Simulation summary

Al₅Ni₃Pt₂ (C2/m, monoclinic), biaxially strained by +3% in the (001) plane | MGGAC | DOS near EF (about ±0.2 eV) 0.375 states/eV per atom
CrGa₂TeO₈ (Cmmm, orthorhombic), biaxially strained by +1.2% in the (001) plane | DFT-r2SCAN | maximum local spin moment 2.132 μB | mean in-plane stress (negative in compression) 4.490 GPa
Be3Zn4S5Se2 (R3m) | DFT-r2SCAN | theoretical density 3.959 g/cm^3 | average nearest-neighbor distance 2.227 Å | unit-cell edge length a 3.709 Å | cell length c 64.07 Å | avg. NN distance at the Be site (4 neighbors) 2.228 Å
Mn6FeGaN2 (Fm-3m) | MACE-MPA-0 (machine-learned potential) | isotropic shear modulus μ (Hill approximation) 76.95 GPa | VRH Young's modulus 192.0 GPa | elastic constant C11 234.2 GPa | elastic constant C12 72.98 GPa | elastic constant C44 74.60 GPa | VRH Poisson's ratio 0.247